Calculated properties

Formula	Space group	Case	Method	Remark	Result
PtNi3Si2	P4mm, #99	germanium at the silicon position (next to 5 Ni and 4 Pt), 1 in 8	r2SCAN meta-GGA	-	substitution energy E_sub 0.81 eV
Pb2SnS3(010) surface	Pmmn, #59	6.2 Å film	HSE06 hybrid DFT	-	calculated E_gap 0.97 eV
Ba2Y2TeSe3H2	Fmmm	-	DFT (PBEsol)	-	ΔH_f -1.48 eV/atom
Cd2TaNbO7	Cm, #8	-	r2SCAN meta-GGA	-	atomic volume 15.5 Å³ per atom
Nb2CuAl3(10-10) surface	P63/mmc, #194	4.4 Å film	HSE06 hybrid DFT	-	electronic density of states near the Fermi level (within about 0.2 eV) 0.678 states/eV per atom
CaSc4Pd5(110) surface	P4/mmm, #123	7.0 Å film	DFT (PBEsol)	-	calculated E_gap 0.00 eV
InBi2Se4	R-3m, #166	2D sheet, 1 layer	r²SCAN+D4+SOC	-	WF 4.73 eV
Hg2SiS4	I-4, #82	neutral silicon vacancy, 35-atom cell, from the pure elements	r2SCAN meta-GGA	doubtful: it includes the strain energy of another functional's geometry	energy of formation 4.45 eV
SrRu2SiP	I4mm	Mn substituting for Ru, 1 in 10	PET-OMat-S (machine-learned potential)	-	substitution energy E_sub 0.70 eV
W2Mo3S2Se8	Cm, #8	-	r²SCAN+D3(BJ)	doubtful	electron band mass 0.65 m0
Ga2Al4P3As3	P3m1, #156	germanium at the gallium position (site 1 of 2), 1 in 8	HSE06 hybrid DFT	-	calculated energy gap between occupied and unoccupied states 0.000 eV
LuCd	-	(110) thin film, about 13 Å thick, with Pd for the outermost Cd	DFT (PBEsol)	-	electronic density of states near the Fermi level (within about 0.2 eV) 0.706 states/eV per atom
tantalum disulfide	Cm, #8	-	rev-vdW-DF2	-	electronic density of states near the Fermi level (within about 0.4 eV) 0.518 states/eV per atom
Al3PAs2(100) surface	C2, #5	5.9 Å film	r2SCAN meta-GGA	-	E_vac − E_CBM 4.98 eV
Sc2AsSb(110) surface	P4/mmm, #123	8.4 Å film	HISS+SOC	doubtful: it includes the strain energy of another functional's geometry	surface energy σ 0.60 J m⁻²
Rb2TlFeO4	I-4, #82	-	r2SCAN meta-GGA	not the ground state	magnetic moment per atom 0.62 Bohr magnetons per atom